DFT results

With r2SCAN, we obtain for Mg4Co7As6 (Im-3m, no. 229) a μ_0M_s of 0.015 T and a spin polarisation P(EF) of 10 %.
With r2SCAN, we obtain for Hf3Ga2Al2 (Immm) a density of states at the Fermi energy of 0.28 per eV per atom.